Calculated properties

SnAuY in P6_3mc, structure optimized with r2SCAN; PBEsol; average Fermi velocity: 5.25 ×10⁵ m/s